Computed values

crystal	space group	case	theory	remark	result
SiCO4	C2, no. 5	-	DFT-PBEsol	-	electron effective mass 3.48 electron masses
Pd2Ni6GeSi7	Pm, no. 6	-	DFT-PBEsol	-	density of states within about 0.4 eV of the Fermi level 0.288 states/eV per atom
Sn3PtS8	R-3m	-	vdW-DF	doubtful	electron effective mass 0.56 electron masses
Mg2Zn3O5	Imm2	-1% biaxial strain in the (010) plane	MACE-MPA-0+D3(BJ) (machine-learned potential)	-	energy relative to the unstrained cell 1.638 meV/atom; mean in-plane stress, positive in tension -2.181 GPa
ScB3N4	P-6m2, no. 187	-	r²SCAN+rVV10	-	density of states within about 0.2 eV of the Fermi level 0.244 states/eV per atom
KBiHf2O6	Amm2	-	DFT-PBEsol	-	electron effective mass 1.07 electron masses
Pt3PdGeSi3	Pm, no. 6	ε_[100] = -1%, uniaxial	SevenNet-l3i5 (machine-learned potential)	-	volume 15.7 Å³ per atom
HfZrO4	P-4m2, no. 115	(001) plane strained biaxially by +3.6%, remaining dimensions unchanged	MACE-MPA-0+D3(BJ) (machine-learned potential)	without LO-TO splitting	highest zone-center phonon 596 cm⁻¹